## CoSi2(111) (Si/Co/Si trilayer termination) + 3.6 I/nm² (adsorbed on the bare surface), cell area 1.10 nm²
r2SCAN+rVV10 results
mean Bader partial charge of newly added iodine bonded to 1 cobalt and 1 silicon: -0.30 e
mean length of the I–Co bonds of added I bonded to 1 Co and 1 Si: 2.635 Å
mean I-Si bond length for added I bonded to 1 Co and 1 Si: 2.655 Å

## GaP, Ir dopant on a Ga site, total magnetization (μB): 0 for q = 0, 1 for q = -1, metastable minimum for q = -1
DD-r2SCAN results
remark: the spin is unsure; a lower electronic state was found; such values missed their lab check
Franck–Condon relaxation energy in charge state 0 after a vertical transition from charge state -1: 0.25 eV
HR factor, q = 0, starting at the q = -1 geometry: 16
effective mode energy in charge state 0, one-dimensional 0/-1 configuration coordinate: 15 meV
Franck–Condon relaxation energy in charge state -1 after a vertical transition from charge state 0: 0.17 eV
HR factor, q = -1, starting at the q = 0 geometry: 11
effective mode energy in charge state -1, one-dimensional 0/-1 configuration coordinate: 14 meV

## SiH4 adsorbed on (112)-oriented, Si-terminated tetragonal WSi2 after prior adsorption of 18.5 W atoms/nm², A = 1.24 nm²
RPBE//rev-vdW-DF2 results
remark: the same calculation in rev-vdW-DF2 missed its lab check on clean surfaces; an adsorbed state may be short-lived; it may split as it lands; the layer is metastable
E_ads (negative if bound): -2.29 eV

## tetragonal TiAl3 (I4/mmm), vacancy-assisted Sb migration, substitutional on the Al site, paired with V_Al
r²SCAN results
remark: not checked against measurements; an upper bound; activation energies built on it missed their lab check
activation energy for migration within the (001) plane: 1.10 eV
upper bound on the migration barrier for three-dimensional diffusion: 1.84 eV
highest transition-state energy among the impurity hops, referenced to the ground-state impurity–vacancy complex: 0.95 eV

## β-Si3N4(0001) with NH2 at 6.0 × 10¹⁴ cm⁻² and NH at 6.0 × 10¹⁴ cm⁻², reaction Si-N-H* + AlMe3 → Si-N-AlMe2* + CH4 (next cycle's ligand exchange; following N-H* + SiCl4 → N-SiCl3* + HCl and then N-SiCl3* + NH3 → N-SiCl2(NH2)* + HCl and then N-SiCl2(NH2)* + NH3 → N-SiCl(NH2)2* + HCl and then N-SiCl(NH2)2* + NH3 → N-Si(NH2)3* + HCl; the grafted Si is bonded to one NH of the surface), simulation cell of area 1.50 nm²
transition-state theory on rev-vdW-DF2//r2SCAN+rVV10 results
remark: r2SCAN+rVV10 missed its lab check on barriers
log10(r/s⁻¹) per free site from the gas at 1 Torr and 300 °C: 1.7
log10(r/s⁻¹) per free site from the gas at 1 Torr and 400 °C: 1.4
log_10 k(100 °C) for barrier crossing by the adsorbed reactant (k in s⁻¹): -2.8
log_10 k(200 °C) for barrier crossing by the adsorbed reactant (k in s⁻¹): 0.3
log_10 k(300 °C) for barrier crossing by the adsorbed reactant (k in s⁻¹): 2.3
log_10 k(400 °C) for barrier crossing by the adsorbed reactant (k in s⁻¹): 3.7

## chlorinated rutile TiO2(110), with 2.6 terminal Cl and 2.6 bridging Cl per nm², recoil ejection of O from the surface, kick along the outward normal to the O atom, which has 2 O-Ti bonds to the surface and lies 1.26 Å below the highest atom, 1.15 nm² cell at 0 K, one trajectory after a recoil of 8.582 eV
r2SCAN molecular dynamics results
height gained by the oxygen atom after 5.53 fs: 0.53 Å
height gained by the oxygen atom after 12.59 fs: 1.06 Å
height gained by the oxygen atom after 22.21 fs: 1.58 Å
height gained by the oxygen atom after 33.07 fs: 2.02 Å
height gained by the oxygen atom after 50.27 fs: 2.53 Å

## tetragonal IrO2 (P42/mnm), Si impurity, chemical-potential range limited by precipitation of the pure elements or by vacancies forming spontaneously, without other compounds as competing phases
r²SCAN results
remark: not checked against measurements
activation energy for interstitial diffusion at equilibrium under Ir-rich conditions, referenced to the most stable site: 6.01 eV
activation energy for interstitial diffusion at equilibrium under O-rich conditions, referenced to the most stable site: 8.87 eV

## interstitial F in amorphous In-Ga-Zn oxide (In:Ga:Zn = 3:1:2), at a site where it rests at charge -1 as a fluoride ion, with F bonded to In at 2.27 Å, In at 2.28 Å, In at 2.44 Å, Fermi level at the conduction band minimum, against ½F2
DD-PBE0 results
remark: a learned potential made the glass; not checked against measurements; one site in one model; includes a lasting rearrangement of the glass
formation energy in charge state -1: -3.17 eV

## Si2N2O, Si knock-on, sinoite structure, c < b < a, PKA with 3 N and 1 O nearest neighbours, 200 atoms at 0 K, launch direction about 3° from a bond, pointing toward that neighbour, 3° from the closest bond, 97° from c, closest pass 0.1 Å to the O atom 1.6 Å ahead, a single trajectory at a recoil energy of 32.6 eV
RPBE on r2SCAN geometries results
remark: not checked against measurements
highest potential energy of any trajectory frame, referenced to the ideal crystal: 23.55 eV

## amorphous indium-zinc oxide (1:2 In:Zn), O atom (of those within 4 Å) whose 1s level changes most at an O vacancy (charge 0)
r2SCAN with a full core hole results
remark: such values missed their lab check; a learned potential made the glass; some sites may ionize in a larger cell; some sites aren't minima in HSE06; some sites include a lasting rearrangement of the glass
centre of gravity of the oxygen K-edge absorption spectrum in the range 528–548 eV (broadened by 1 eV, calibrated to the experimental ZnO peak), mean for the 3 sites with 1 In and 2 Zn nearest neighbours: 538.52 eV
centre of gravity of the oxygen K-edge absorption spectrum in the range 528–548 eV (broadened by 1 eV, calibrated to the experimental ZnO peak), mean for the 9 sites with 1 In and 3 Zn nearest neighbours: 538.51 eV
O K-edge onset shift relative to the same atom without the defect, averaged over 26 sites: -0.27 eV
defect-induced shift of the O K-edge XAS onset for the same atom (lowest of 26 sites): -0.79 eV
maximum signed shift among 26 sites of the O K-edge NEXAFS onset from that of the same atom in the defect-free cell: 0.41 eV
site-to-site variation in the shift of the oxygen K-edge onset (1σ, 26 sites): 0.25 eV

## RuF5···HCl precursor complex on the gas-phase protolysis pathway to RuClF4 + HF, spin multiplicity 4
r2SCAN-D4//ωB97X-D3(BJ) results
remark: not checked against measurements
H_rel (298 K, separated reactants as zero): -77.8 kJ mol⁻¹

## Zr_Mo in MoSi2(110) (tetragonal, Mo/Si termination, site depth 2.3 Å)
r2SCAN+rVV10 on rescaled rev-vdW-DF2 geometries results
remark: the same calculation in rev-vdW-DF2 missed its lab check on pure metals
E_sub (Zr replacing Mo, solid Zr and Mo as references): 1.08 eV
segregation energy E_seg with respect to the same type of site at a depth of 4.6 Å (negative if this site is favoured): -0.15 eV

## diamond (C), substitutional Mg dopant, overall spin moment 2 μB when the defect charge is 0, 1 μB when it is -1
HSE results
remark: such values missed their lab check
spectral width of the emission at T = 0 K (h⁺ capture, initial q = -1): 0.25 eV

## the gas-phase dissociative ionization e⁻ + Sc(NEtMe)2(OH) → Sc(NEtMe)2 + OH⁺ + 2 e⁻
r2SCAN-D4//ωB97X-D3(BJ) results
remark: not checked against measurements
thermochemical reaction threshold ΔE(0 K): 18.39 eV

## phosphorus-doped P6₃mc GaN with 1.39% substitution on the nitrogen sublattice (6.1×10²⁰ dopant atoms/cm³), periodic dopants in charge state q = 0, undoped lattice parameters from r2SCAN, w/o SOC
r²SCAN results
remark: not checked against measurements
number of itinerant carriers in the host bands per dopant: 0.00

## clean rutile SnO2(110) surface, etch step PF3(g) → F (on 1 Sn) + PF2 (on 1 O and 1 Sn) (PF3 breaking its P-F bond), in-plane cell area of 1.29 nm²
transition-state theory on RPBE//r2SCAN+rVV10 results
remark: not checked against measurements; sensitive to the slab's thickness
log10(r/s⁻¹) for barrier crossing per vacant site from the gas at 1 Torr and 250 °C: -4.0
log10(r/s⁻¹) for barrier crossing per vacant site from the gas at 1 Torr and 600 °C: -1.8

## solid C6H12BNO3 (SMILES C1C[N+]23CCO[B-]2(O1)OCC3), molecular crystal, space group Pca21, 4 formula units per primitive cell
r2SCAN-D4//rev-vdW-DF2 results
remark: the same calculation in rev-vdW-DF2 missed its lab check on differences between like compounds; melting and decomposition are ignored; the molecule's bonding changes as it leaves the crystal
log₁₀(P_sat/Pa) at 25 °C: -4.1
log₁₀(P_sat/Pa) at 150 °C: 1.6
log₁₀(P_sat/Pa) at 200 °C: 3.0
log₁₀(P_sat/Pa) at 250 °C: 4.2
T_subl at p_sat = 1 Torr: 440 K

## amorphous Ga-Zn oxide (Ga:Zn = 2:1), O atom (bonded to 1 Ga and 2 Zn; 3.52 Å from the defect) at an O vacancy with one H 3.0 Å away (charge -1; as H on metal; the missing O was bonded to 2 Ga and 2 Zn; the metals nearest to the vacant site are Ga at 1.1 Å, Ga at 1.7 Å, Zn at 2.5 Å, Ga at 3.2 Å and Zn at 3.4 Å)
r²SCAN results
remark: such values missed their lab check; a learned potential made the glass; metals trap two of the electrons; includes a lasting rearrangement of the glass; the sign means little, as η is near 1
¹⁷O C_Q: -2.90 MHz
electric field gradient asymmetry parameter: 0.99

## Nb-atom interstitial in amorphous SiCN:H film material with hydrogen concentration of 39 at.%, charge state +2, EF at midgap, averaged over the lowest-energy site of each cell
r2SCAN+rVV10 on r2SCAN geometries results
remark: not checked against measurements; the glass is a bond-switching model; the glass settled further in some cells
solution energy referenced to bulk Nb: 3.85 eV
E_sol vs. isolated Nb atom: -2.91 eV

## 4H-SiC, Cl dopant on a C site neighboring N in an interstitial position, lowest formation energy configuration for each q
r²SCAN results
remark: not checked against measurements
lowest eigenvalue of the elastic dipole tensor in charge state -1, with the Fermi level at the VBM (positive for lattice expansion): 11.4 eV
second-largest principal value of the elastic dipole tensor Pij at q = -1 with the Fermi level at the valence band edge (positive sign for expansion): 14.4 eV
highest elastic dipole principal value for the defect with charge -1, Fermi level at the top of the valence band (expansion positive): 50.1 eV

## gas-phase SiH2Cl2 oxidative addition to Rh(Me-amd)(CO)2 (product Rh(Me-amd)(SiH2Cl)Cl(CO)2), Me-amd: N,N'-dimethylacetamidinate
transition-state theory with Eckart tunneling on ωB97M-V//ωB97X-D3(BJ) results
remark: this method missed its lab check on rates; a lower saddle may exist; may be far slower at low pressure
high-pressure-limit log₁₀(reaction efficiency per collision) at 100 °C: -17.4
high-pressure-limit log₁₀(reaction efficiency per collision) at 200 °C: -15.1
high-pressure-limit log₁₀(reaction efficiency per collision) at 300 °C: -13.6
high-pressure-limit log₁₀(reaction efficiency per collision) at 400 °C: -12.5

## transition state for the oxidative addition reaction RhH(CO)3 + Si2H6 → RhH(SiH3)2(CO)3 in the gas phase, singlet pathway
ωB97X-D3(BJ) results
Si–Si distance of the bond being broken: 2.40 Å
Mayer bond order of the breaking Si-Si bond: 0.84
Rh-Si distance of the shorter forming bond: 2.86 Å
Mayer BO of the shorter forming Rh-Si bond: 0.20
Rh-Si bond distance, longer forming bond: 2.88 Å
Rh-Si Mayer bond order of the longer forming bond: 0.19

## gas-phase ion-pair formation e⁻ + Co(MeCp)(chd) → Co(chd)⁺ + MeCp⁻ + e⁻, chd: 1,3-cyclohexadiene
B2GP-PLYP-D3(BJ)//ωB97X-D3(BJ) results
remark: not checked against measurements
thermochemical reaction threshold ΔE(0 K): 9.44 eV

## alpha-quartz SiO2 (P3221), Al on Si's site next to interstitial H, in its lowest form at each charge
HSEsol results
remark: not checked against measurements
trap level Et − Ev (0/1+): 0.18 eV
pressure dependence of the (+1/0) level above EV, d(ET − EV)/dP: -4 meV/GPa
pressure coefficient of the energy separation from the (+1/0) level up to the CBM: 108 meV/GPa